DFT results

RbSnBr2F (P21/m) was studied in r²SCAN + spin-orbit coupling, where its spin splitting of the valence band equals 0.00 meV, its valence-band spin-splitting coefficient α equals 0.00 eV Å, its conduction-electron spin splitting equals 0.00 meV and its conduction-band spin-splitting constant α equals 0.00 eV Å.

AlCuOTe (P4/nmm, No. 129) was studied in r2SCAN, where its Te 5s electron count per atom (filled states) equals 1.8, its band center ε_5s − EF of occupied Te states equals -11.97 eV, its Te 5p electron count per atom (filled states) equals 4.4 and its band center ε_5p − EF of occupied Te states equals -3.74 eV.

Within r²SCAN+rVV10 shifted to the HSE06 gap, C11H11NO4 (P2_1, No. 4) is found to have an E_onset (direct absorption, α = 1/μm) of 5.40 eV, a calculated onset energy in excess of the band gap Eg of 0.05 eV, an E_onset (direct absorption, α = 10/μm) of 5.44 eV, a coefficient of direct absorption for 589 nm light of 0.00 per μm and a limiting efficiency of a 0.5-micrometre-thick solar cell based on the direct absorption spectrum of 0.0 %.

LiAm(CN2)2 (P21/m) was studied in r2SCAN, where its mean net atomic charge of Li from Bader analysis equals 0.89 e, its mean net atomic charge of Am from Bader analysis equals 2.09 e, its mean net atomic charge of C from Bader analysis equals 1.73 e and its mean net atomic charge of N from Bader analysis equals -1.61 e.

Within r2SCAN, Ga4AuY5 (P4/mmm, No. 123) is found to have a dNN(Y–Ga) of 3.08 Å and a dNN(Y–Au) of 3.10 Å.

Within r2SCAN, Sn2Cu9Y (P4/mbm, No. 127) is found to have a L* value of 84, a CIELAB a* (+ red, − green) of 0.00, a CIE 1976 b* coordinate of 1 and a CIE 1976 a,b chroma of 1.

Within r²SCAN+U, FeSb3P6O24 (R3, No. 146) is found to have a ΔE_hull of 0.0 meV per atom, a crystal density of 3.70 g/cm^3 and a DFT+SOC formation energy of -2.154 eV/atom.

Within r2SCAN, Zn5Ti4Hf (P4/mmm, No. 123) is found to have a single-crystal elastic constant C11 of 145 GPa, a single-crystal elastic constant C12 of 101 GPa, a single-crystal elastic constant C13 of 104 GPa, a single-crystal elastic constant C33 of 155 GPa, a single-crystal elastic constant C44 of 102 GPa and a single-crystal elastic constant C66 of 105 GPa.

CaN2Br2 (C2/m, No. 12) was studied in r²SCAN+rVV10, where its atomic volume equals 28.6 Å3/atom.

Sn2Rh4Ni2B (I4/mmm, No. 139) was studied in r2SCAN, where its imaginary part of the dielectric constant due to interband transitions at 3 eV equals 10 and its imaginary part of the dielectric constant due to interband transitions at 5 eV equals 8.0.

BaZn2As2O8 (R-3, No. 148) was studied in r2SCAN, where its ΔHf equals -1.88 eV/atom.

Ge2As2Se5 (P-3m1) was studied in r²SCAN+rVV10, where its electric field gradient Vzz at Ge equals 0.122 ×10²¹ V/m², its EFG asymmetry (Ge) equals 0.00, its modulus of the germanium nuclear quadrupole coupling e²Qq/h equals 0.577 MHz, its frequency of the uppermost Ge NQR line equals 0.096 MHz, its electric field gradient Vzz at As equals -1.57 ×10²¹ V/m² and its EFG asymmetry (As) equals 0.00.